{"formula": "hafnium sulfide HfS3", "sg": "Cmcm", "case": "Hf-site vacancy", "xc": "r²SCAN+rVV10 with HSE06 band edges", "remark": "further charges may be stable", "emission width at 300 K (hole capture at charge 0) [eV]": 0.41}
{"formula": "NbP2S6", "sg": "P1", "xc": "r²SCAN+rVV10", "nearest neighbours (P–S) [Å]": 2.00, "nearest neighbours (Nb–S) [Å]": 2.44}
{"formula": "hexagonal La2O3", "case": "Sr-vacancy pair (Sr_La–V_La)", "xc": "DFT-HSE06", "remark": "shallow levels aren't counted", "lowest stable charge [e]": -4}
{"formula": "Y3RhSi3", "sg": "C2/m", "case": "(001) surface, ending in Y over Si and, on the other side, ending in YSi over YSi", "xc": "DFT-r2SCAN", "mean surface energy [J/m²]": 1.29, "mean tensile surface stress averaged over directions [N/m]": 1.7}